{"compound": "gas-phase ion-pair formation e⁻ + HfCl2(NMe2)2 → HfCl2(NMe2)⁺ + NMe2⁻ + e⁻", "method": "r²SCAN-D4//ωB97X-D3(BJ)", "remark": "not checked against measurements", "thermochemical threshold at 0 K [eV]": 10.36}
{"compound": "gas-phase dissociative ionization e⁻ + Hf(OMe)4(OH2) → Hf(OMe)3(OH2) + OCH3⁺ (rearranged) + 2 e⁻", "method": "r²SCAN-D4//ωB97X-D3(BJ)", "remark": "not checked against measurements", "thermochemical threshold at 0 K [eV]": 12.36}
{"compound": "dissociative (e,2e) ionization of gas-phase SiCl3(NH2) to NH2⁺ and neutral SiCl3", "method": "CCSD(T)//ωB97X-D3(BJ)", "remark": "not checked against measurements", "thermochemical threshold at 0 K [eV]": 15.84}
{"compound": "the gas-phase dissociative electron attachment e⁻ + ZrF(NH2) → ZrF + NH2⁻", "method": "PBE0-D3(BJ)//ωB97X-D3(BJ)", "remark": "not checked against measurements; a ground state's spin is unsure", "thermochemical threshold at 0 K [eV]": 3.91}
{"compound": "gas-phase dissociative electron attachment e⁻ + SiMe2Et → SiMeEt⁻ + CH3", "method": "CCSD(T)//ωB97X-D3(BJ)", "remark": "not checked against measurements", "thermochemical threshold at 0 K [eV]": 2.13}
{"compound": "the gas-phase dissociative ionization e⁻ + InI2 → InI⁺ + I + 2 e⁻", "method": "PBE0-D3(BJ)//ωB97X-D3(BJ)", "remark": "not checked against measurements", "thermochemical threshold at 0 K [eV]": 9.82}
{"compound": "electron-impact cracking of HfH2F2 gas to HfHF2⁺ + H + 2e⁻", "method": "CCSD(T)//ωB97X-D3(BJ)", "remark": "not checked against measurements", "thermochemical threshold at 0 K [eV]": 11.11}
{"compound": "the gas-phase dissociative electron attachment e⁻ + WF3(OH) → WF2(OH)⁻ + F", "method": "PBE0-D3(BJ)//ωB97X-D3(BJ)", "remark": "not checked against measurements", "thermochemical threshold at 0 K [eV]": 4.32}
{"compound": "gas-phase ion-pair formation e⁻ + CMe2 → CMe⁺ + CH3⁻ + e⁻", "method": "r²SCAN-D4//ωB97X-D3(BJ)", "remark": "not checked against measurements; a ground state's spin is unsure", "thermochemical threshold at 0 K [eV]": 12.06}
{"compound": "the gas-phase dissociative ionization e⁻ + BMe2(OAc) → BMe2 + OAc⁺ (rearranged) + 2 e⁻", "method": "B2GP-PLYP-D3(BJ)//ωB97X-D3(BJ)", "remark": "not checked against measurements", "thermochemical threshold at 0 K [eV]": 13.23}
{"compound": "gas-phase DEA reaction BH(OH2) + e⁻ → B(OH2) + H⁻", "method": "PBE0-D3(BJ)//ωB97X-D3(BJ)", "remark": "not checked against measurements; a structure keeps a stray imaginary mode; the neutral has a lower form", "thermochemical threshold at 0 K [eV]": 2.88}
{"compound": "gas-phase dissociative ionization e⁻ + SnH3(tBu) → SnH2(tBu)⁺ + H + 2 e⁻", "method": "ωB97M-V//ωB97X-D3(BJ)", "remark": "not checked against measurements", "thermochemical threshold at 0 K [eV]": 10.03}